Computed values

r²SCAN+rVV10 run on Cs2RbUS4 (P2/m, #10) finished: nearest neighbours (U–S) = 2.52 Å, nearest neighbours (Rb–S) = 3.20 Å, nearest neighbours (Cs–S) = 3.34 Å
r²SCAN+rVV10 run on Tl3RuBr6 (P21/c) finished: nearest neighbours (Ru–Br) = 2.51 Å, nearest neighbours (Tl–Br) = 3.17 Å
r²SCAN+rVV10 run on Cs4K2SbAs (P-6m2, #187) finished: nearest neighbours (K–As) = 3.49 Å, nearest neighbours (K–Sb) = 3.49 Å, nearest neighbours (Cs–Cs) = 3.76 Å, nearest neighbours (Cs–As) = 3.83 Å
r²SCAN+rVV10 run on GaSnBrCl4 (C2/m, #12) finished: nearest neighbours (Ga–Cl) = 2.17 Å, nearest neighbours (Sn–Br) = 2.72 Å
DFT (r2SCAN) run on K3LiHg2F9 (P-3m1, #164) finished: nearest neighbours (Li–F) = 2.02 Å, nearest neighbours (Hg–F) = 2.17 Å, nearest neighbours (K–F) = 2.91 Å
DFT (r2SCAN) run on La2Au2Al3 (C2/m, #12) finished: nearest neighbours (Au–Al) = 2.68 Å, nearest neighbours (Al–Al) = 2.69 Å, nearest neighbours (La–Au) = 3.17 Å
DFT (r2SCAN) run on LaPd4In2Al (R-3m, #166) finished: nearest neighbours (Pd–Al) = 2.53 Å, nearest neighbours (Pd–In) = 2.66 Å, nearest neighbours (La–Pd) = 3.21 Å
DFT (r2SCAN) run on FeB2 (P63/mmc, #194) finished: nearest neighbours (B–B) = 1.78 Å, nearest neighbours (Fe–B) = 2.05 Å
DFT (r2SCAN) run on MnCo3C (Pm-3m) finished: nearest neighbours (Co–C) = 1.87 Å, nearest neighbours (Mn–Co) = 2.65 Å
DFT (r2SCAN) run on Hf2Pt2In (P4/mbm, #127) finished: nearest neighbours (Hf–Pt) = 2.74 Å, nearest neighbours (Pt–In) = 2.96 Å
r²SCAN+rVV10 run on vacancy-ordered double perovskite Rb2ZrCl6 (Fm-3m) finished: nearest neighbours (Zr–Cl) = 2.47 Å, nearest neighbours (Rb–Cl) = 3.55 Å
DFT (r2SCAN) run on SrY2RhO6 (P21/c, #14) finished: nearest neighbours (Rh–O) = 1.95 Å, nearest neighbours (Y–O) = 2.23 Å, nearest neighbours (Sr–O) = 2.32 Å
r²SCAN+rVV10 run on RbIn2AcBr6 (R3, #146) finished: nearest neighbours (Ac–Br) = 3.03 Å, nearest neighbours (In–Br) = 3.12 Å, nearest neighbours (Rb–Br) = 3.32 Å
DFT (r2SCAN) run on Ti3Ni4As4 (I-42m) finished: nearest neighbours (Ni–As) = 2.39 Å, nearest neighbours (Ti–Ni) = 2.39 Å
r²SCAN+U run on Ta2VO6 (C2/m, #12) finished: nearest neighbours (Ta–O) = 1.82 Å, nearest neighbours (V–O) = 2.11 Å
r²SCAN+U run on CsMoF6 (Immm) finished: nearest neighbours (Mo–F) = 1.88 Å, nearest neighbours (Cs–F) = 2.98 Å
r²SCAN+U+rVV10 run on CuAs2F8 (C2/m, #12) finished: nearest neighbours (As–F) = 1.77 Å, nearest neighbours (Cu–F) = 1.80 Å
r²SCAN+rVV10 run on Zr5P2Te4 (R-3m, #166) finished: nearest neighbours (Zr–P) = 2.59 Å, nearest neighbours (Zr–Te) = 2.91 Å
r²SCAN+rVV10 run on Tl3PbI5 (P212121, #19) finished: nearest neighbours (Pb–I) = 3.15 Å, nearest neighbours (Tl–I) = 3.41 Å
r²SCAN+rVV10 run on La2AuSe (Cmcm, #63) finished: nearest neighbours (La–Se) = 3.02 Å, nearest neighbours (La–Au) = 3.09 Å
DFT (r2SCAN) run on V32N3 (P2/m, #10) finished: nearest neighbours (V–N) = 1.91 Å, nearest neighbours (V–V) = 2.47 Å
DFT (r2SCAN) run on PtBiSb (P213, #198) finished: nearest neighbours (Pt–Sb) = 2.69 Å, nearest neighbours (Pt–Bi) = 2.81 Å
DFT (r2SCAN) run on Sr2NiAs3 (Fmmm) finished: nearest neighbours (Ni–As) = 2.26 Å, nearest neighbours (Sr–As) = 3.12 Å
DFT (r2SCAN) run on NiPt4Ga (Cmmm) finished: nearest neighbours (Ni–Pt) = 2.62 Å, nearest neighbours (Pt–Ga) = 2.62 Å
r²SCAN+rVV10 run on C6H14S2Te (P-1) finished: nearest neighbours (C–H) = 1.09 Å, nearest neighbours (C–S) = 1.85 Å, nearest neighbours (Te–S) = 2.42 Å
DFT (r2SCAN) run on ZrZnPN (R-3m, #166) finished: nearest neighbours (Zr–N) = 2.12 Å, nearest neighbours (Zn–P) = 2.32 Å
r²SCAN+rVV10 run on Cs2Sn3Br8 (C2/m, #12) finished: nearest neighbours (Sn–Br) = 2.81 Å, nearest neighbours (Cs–Br) = 3.52 Å
DFT (r2SCAN) run on Ni3VSe3S (R3m, #160) finished: nearest neighbours (V–S) = 2.20 Å, nearest neighbours (Ni–S) = 2.22 Å, nearest neighbours (V–Se) = 2.34 Å
DFT (r2SCAN) run on Y2CuGa (P4/mmm, #123) finished: nearest neighbours (Y–Cu) = 3.06 Å, nearest neighbours (Y–Ga) = 3.06 Å
r²SCAN+rVV10 run on C12H18N4O2 (C2/c, #15) finished: nearest neighbours (H–O) = 0.99 Å, nearest neighbours (C–H) = 1.08 Å, nearest neighbours (C–N) = 1.33 Å
r²SCAN+rVV10 run on C18H10Ca2CuO14 (P-1, #2) finished: nearest neighbours (H–O) = 0.97 Å, nearest neighbours (H–C) = 1.08 Å, nearest neighbours (C–O) = 1.24 Å, nearest neighbours (C–C) = 1.39 Å, nearest neighbours (Cu–O) = 1.95 Å, nearest neighbours (Ca–O) = 2.27 Å
DFT (r2SCAN) run on Ba2MgAg6Al (R-3m, #166) finished: nearest neighbours (Ag–Al) = 2.55 Å, nearest neighbours (Mg–Ag) = 2.75 Å, nearest neighbours (Ba–Ag) = 3.50 Å